| formula | space group | case | theory | result |
|---|---|---|---|---|
| alpha-AuTi(100) surface | - | top layer AuTi, then AuTi | r2SCAN meta-GGA | Ti surface-atom displacement along the outward normal, referenced to the slab center -0.17 Å; Au surface-atom displacement along the outward normal, referenced to the slab center 0.00 Å |
| PdSn₄(001) surface | #68 | top layer 2 Sn, then Pd | r2SCAN meta-GGA | Sn surface-atom displacement along the outward normal, referenced to the slab center -0.14 Å |
| BaCo₂GdO₅(101) surface | #123 | top layer half a plane of Ba, then O | r2SCAN meta-GGA | Ba surface-atom displacement along the outward normal, referenced to the slab center -0.16 Å |
| Y3Au | Pnma | (100) surface, ending in 2 Y over Au | r2SCAN meta-GGA | Y surface-atom displacement along the outward normal, referenced to the slab center -0.27 Å |
| Nb₂S(001) surface | #129 | top layer S, then Nb | r2SCAN+rVV10 | S surface-atom displacement along the outward normal, referenced to the slab center 0.01 Å |
| Ga₃SnSr₂Zn₄(112) surface | #115 | top layer Ga, then Zn | r2SCAN meta-GGA | Ga surface-atom displacement along the outward normal, referenced to the slab center -0.21 Å |
| B₂O₆SrTi(0001) surface | #148 | top layer half a plane of Sr, then BO₃ | r2SCAN meta-GGA | Sr surface-atom displacement along the outward normal, referenced to the slab center -0.73 Å |
| CaF₅Ti(112̄) surface | #15 | top layer F, then F and F | r2SCAN+U | F surface-atom displacement along the outward normal, referenced to the slab center -0.03 Å |